Within HSE, a vacant O site in monoclinic HfO₂ [No. 14] (charge +1, spin 1/2, on the O site with 3 Hf at a mean 2.08 Å, about C1 symmetry, nucleus: O with 3 Hf at 2.05 to 2.11 Å, 3.65 Å from the atom with the most spin) is found to have a net p spin on the atom (in its PAW sphere) of 0.013 electrons. A Ga–H defect pair (Ga_Si–Hᵢ) in α-quartz SiO₂ [No. 154] (charge -1, spin 1/2, about C1 symmetry, nucleus: O with 2 Si at 1.61 to 1.62 Å, 3.27 Å from the atom with the most spin) was studied in HSE (remark: this charge is never the stable one), where its net p spin on the atom (in its PAW sphere) equals 0.006 electrons. A Cu dopant on an Al site in corundum (Al₂O₃) (charge 0, spin 1, about C3 symmetry, nucleus: O with 3 Al at 1.84 to 1.95 Å and 1 Cu at 1.93 Å, 1.93 Å from the atom with the most spin, mean of 3 alike) was studied in HSE, where its net p spin on the atom (in its PAW sphere) equals 0.122 electrons. Within HSE, an O–vacancy defect pair (O_N–Va_N) in beta-Si₃N₄ (charge -1, spin 1/2, on the N site with 3 Si at a mean 1.73 Å and the N site with 3 Si at a mean 1.74 Å, about Cs symmetry, nucleus: N with 3 Si at 1.72 to 1.78 Å, 3.28 Å from the atom with the most spin, mean of 2 alike) is found to have a net p spin on the atom (in its PAW sphere) of 0.011 electrons. A vacant O site in sinoite (Si₂N₂O) (charge -1, spin 1/2, about C1 symmetry, nucleus: N with 3 Si at 1.72 to 1.79 Å, 1.79 Å from the atom with the most spin) was studied in HSE, where its net p spin on the atom (in its PAW sphere) equals 0.004 electrons. Within HSE, N in an interstitial position in ordered Hf₀.₅Zr₀.₅O₂ [No. 7] (polar orthorhombic phase, Hf and Zr in alternate (001) planes, charge +2, spin 1/2, about C1 symmetry, nucleus: O with 1 N at 1.31 Å, 2 Hf at 2.17 to 2.29 Å and 1 Zr at 2.74 Å, 1.31 Å from the atom with the most spin) is found to have a net p spin on the atom (in its PAW sphere) of 0.150 electrons.